Calculated properties

formula & space group & method & remark & result \\
\hline
Na3LiSb2Nb2O12 & R3 & PBE & - & C$_{33}$ 233.1 GPa; C$_{44}$ 78.26 GPa; largest normal-mode wavenumber at the simulation cell's Brillouin-zone center 837.5 cm^-1 \\
Nb$_3$TaN$_4$ & No. 187 & PBEsol & - & C$_{33}$ 666.8 GPa; C$_{44}$ 217.8 GPa \\
Ti$_3$C$_2$F & No. 115 & r2SCAN & - & C$_{33}$ 302.9 GPa; C$_{44}$ 55.96 GPa \\
AlInScN$_3$ & No. 156 & PBEsol & - & C$_{33}$ 438.4 GPa; C$_{44}$ 111.9 GPa; Poisson's ratio (Voigt–Reuss–Hill average) 0.251; longitudinal acoustic velocity (polycrystalline average) 8.032 km/s; speed of sound (shear waves, polycrystal) 4.634 km/s; Θ$_D$ (elastic) 695.8 K \\
Cu$_5$Au$_2$Pd & No. 123 & PBE & - & C$_{33}$ 168.8 GPa; C$_{44}$ 70.51 GPa; Poisson's ratio (Voigt–Reuss–Hill average) 0.352 \\
Si$_3$C$_2$Ge & No. 156 & PBEsol & - & C$_{33}$ 366.1 GPa; C$_{44}$ 22.58 GPa \\
ZrHfBe$_{10}$ & No. 191 & PBE & - & C$_{33}$ 276.8 GPa; C$_{44}$ 161.8 GPa; largest normal-mode wavenumber at the simulation cell's Brillouin-zone center 715.5 cm^-1; enthalpy of mixing ΔH$_{mix}$ from the P6/mmm end members Be$_5$Zr and Be$_5$Hf -0.236 meV atom⁻¹; Poisson's ratio (Voigt–Reuss–Hill average) 0.150; longitudinal acoustic velocity (polycrystalline average) 7.682 km/s \\
MoGeSi & No. 107 & LDA & - & C$_{33}$ 444.6 GPa; C$_{44}$ 183.5 GPa \\
Mo3CrN4 & P-6m2 & PBE & doubtful & C$_{33}$ 765.7 GPa; C$_{44}$ 199.3 GPa; Poisson's ratio (Voigt–Reuss–Hill average) 0.248; longitudinal acoustic velocity (polycrystalline average) 8.546 km/s; speed of sound (shear waves, polycrystal) 4.947 km/s; Θ$_D$ (elastic) 768.9 K \\
ScSbSe$_2$Te & No. 160 & PBE+D3(BJ) & - & C$_{33}$ 60.72 GPa; C$_{44}$ 28.43 GPa; Poisson's ratio (Voigt–Reuss–Hill average) 0.233 \\
TaZr$_4$C$_5$ & No. 139 & PBEsol & - & C$_{33}$ 551.7 GPa; C$_{44}$ 172.4 GPa; Poisson's ratio (Voigt–Reuss–Hill average) 0.206; longitudinal acoustic velocity (polycrystalline average) 7.886 km/s; speed of sound (shear waves, polycrystal) 4.800 km/s; Θ$_D$ (elastic) 683.5 K \\
Bi2SSeTe & R3m & LDA & - & C$_{33}$ 51.00 GPa; C$_{44}$ 30.09 GPa \\
BVS$_4$ & No. 82 & PBEsol & - & C$_{33}$ 66.75 GPa; C$_{44}$ 9.06 GPa; Poisson's ratio (Voigt–Reuss–Hill average) 0.291; longitudinal acoustic velocity (polycrystalline average) 3.787 km/s; speed of sound (shear waves, polycrystal) 2.057 km/s; Θ$_D$ (elastic) 254.7 K \\
AlZn$_2$Ni$_3$ & No. 123 & PBE & - & C$_{33}$ 157.4 GPa; C$_{44}$ 112.2 GPa \\
AlInO$_3$ & No. 161 & PBEsol & - & C$_{33}$ 255.4 GPa; C$_{44}$ 93.89 GPa \\
TiZrHfGeO$_8$ & No. 82 & r2SCAN & - & C$_{33}$ 331.6 GPa; C$_{44}$ 42.61 GPa; largest normal-mode wavenumber at the simulation cell's Brillouin-zone center 792.8 cm^-1; enthalpy of mixing ΔH$_{mix}$ from the I-4 end members HfZrGe$_2$O$_8$ and HfZrTi$_2$O$_8$ -8.337 meV atom⁻¹; Poisson's ratio (Voigt–Reuss–Hill average) 0.385; longitudinal acoustic velocity (polycrystalline average) 6.652 km/s \\
InScY$_2$N$_4$ & No. 119 & r2SCAN & - & C$_{33}$ 324.6 GPa; C$_{44}$ 105.3 GPa \\
Zn$_2$AsI & No. 156 & PBEsol & - & C$_{33}$ 34.93 GPa; C$_{44}$ 4.56 GPa \\
Zr$_2$Hf$_3$C$_5$ & No. 166 & PBE & - & C$_{33}$ 450.3 GPa; C$_{44}$ 184.2 GPa \\
KLuF4 & No. 166 & PBE & - & C$_{33}$ 75.24 GPa; C$_{44}$ 27.55 GPa; Poisson's ratio (Voigt–Reuss–Hill average) 0.279; longitudinal acoustic velocity (polycrystalline average) 4.226 km/s; speed of sound (shear waves, polycrystal) 2.341 km/s; Θ$_D$ (elastic) 307.3 K \\
SnGeSeTe & No. 160 & PBEsol & - & C$_{33}$ 56.43 GPa; C$_{44}$ 41.10 GPa; Poisson's ratio (Voigt–Reuss–Hill average) 0.226; longitudinal acoustic velocity (polycrystalline average) 3.682 km/s; speed of sound (shear waves, polycrystal) 2.192 km/s; Θ$_D$ (elastic) 243.1 K \\
HgCuZr$_4$ & No. 123 & PBE & - & C$_{33}$ 137.1 GPa; C$_{44}$ 59.36 GPa \\
TiHfN$_2$ & No. 129 & PBE & - & C$_{33}$ 509.5 GPa; C$_{44}$ 132.0 GPa; Poisson's ratio (Voigt–Reuss–Hill average) 0.238; longitudinal acoustic velocity (polycrystalline average) 6.964 km/s; speed of sound (shear waves, polycrystal) 4.083 km/s; Θ$_D$ (elastic) 610.1 K \\
CrMo$_2$N$_3$ & No. 187 & PBEsol & - & C$_{33}$ 845.5 GPa; C$_{44}$ 141.5 GPa; Poisson's ratio (Voigt–Reuss–Hill average) 0.274 \\